DFT results

Compound; Space group; Case; Method; Remark; Result
ZrNiZn3; P21/m; -; PET-OMat-S (machine-learned potential); -; min. optical phonon freq. at Γ (imag. as negative) 72.77 cm⁻¹
cubic PtSbAs; P2_13, cubic; As_Pt^×, 48-atom supercell, referenced to the pure elements; r²SCAN+SOC; doubtful: it includes the strain energy of another functional's geometry; defect formation enthalpy ΔHf 2.9 eV